Formula; Symmetry; System; Functional; Result
W2Mn3Si; P63/mmc; -; SCAN; "average DOS within approximately ±0.4 eV of the Fermi level 0.713 states/eV per atom; spin polarization near the Fermi level 44.54 %; highest spin magnetic moment among all atomic sites 1.706 μB"
monoclinic Hf2 N4 Ti1 V1; P2/m, monoclinic; -2.4% biaxial strain in the (001) plane; PBE; "average DOS within approximately ±0.4 eV of the Fermi level 0.369 states/eV per atom; highest spin magnetic moment among all atomic sites 1.081 μB; energy relative to the unstrained structure 19.46 meV/atom; average in-plane stress (tensile positive) -12.62 GPa"
PbCdTe2; P3m1; at 1.5 GPa; LDA; mean atomic volume 36.1 Å3/atom
VNbO4; I-4m2; +1% biaxial strain in the (100) plane, other dimensions held; PBEsol; "mean nearest-neighbour (NN) spacing 1.979 Å; d_min(O–first shell) 1.973 Å; longest O–X distance (X = first-shell neighbor) 2.039 Å"